First-principles data

Within PBEsol, La3LuW6O24 (#1) is found to have a median ħω of optical transitions of 7.683 eV and a ΔH_mix relative to La2W3O12 (C2/c) and Lu2W3O12 (C2/c) of 6.518 meV atom⁻¹.